Computed values

Cd₂B₂O₅ [Pc]
functional: r2SCAN
theoretical electronic band gap: 2.83 eV

YZnPO [R3̄m]
functional: r²SCAN+rVV10
theoretical electronic band gap: 1.54 eV

TlS [P63/mmc]
functional: HSE06
theoretical electronic band gap: 1.13 eV
expt.: TlS (I4/mcm): band gap 0.9 eV

Bi₂O₂Se [I4/mmm]
functional: an optimally tuned hybrid with spin-orbit coupling
theoretical electronic band gap: 0.98 eV

Fr₂CsScCl₆ [P2₁/c]
functional: r²SCAN+rVV10
theoretical electronic band gap: 4.56 eV

MoPt₃ [Pmmn]
functional: r2SCAN
theoretical electronic band gap: 0.00 eV

NiFeO2F [P-1]
functional: HSE06
theoretical electronic band gap: 3.01 eV

YThW₂N₆ [Imm2]
functional: PBE
theoretical electronic band gap: 0.00 eV